Task: estimate the PET-OMat-S (machine-learned potential) result for monoclinic AuRu₃Ir₄Ca₄ (space group P2/m, no. 10) (remark: doubtful: the cell and its end members may not have kept one structure).
Answer: energy of mixing from CaIrAu and CaIrRu in the Imma structure -8.931 meV/atom

Q: What does HSE06 hybrid DFT give for Ca2Ir2RuAu (space group C2/m) (remark: doubtful: the cell and its end members may not have kept one structure)?
A: The energy of mixing from CaIrAu and CaIrRu in the Imma structure is -7.643 meV/atom.